First-principles data

IrRu<sub>3</sub>O<sub>8</sub> (space group R-3, #148) by MACE-MPA-0 (machine-learned potential) => VRH shear modulus G 116.2 GPa, Hill Young's modulus E<sub>H</sub> 305.4 GPa, highest phonon frequency at q = 0 for the cell used in the calculation 558.3 cm-1, E<sub>mix</sub> (ref. RuO<sub>2</sub> and IrO<sub>2</sub>, both Pa-3) -2.897 meV/atom, Voigt-Reuss-Hill Poisson ratio ν<sub>VRH</sub> 0.314, isotropic aggregate V<sub>P</sub> 7.076 km s⁻¹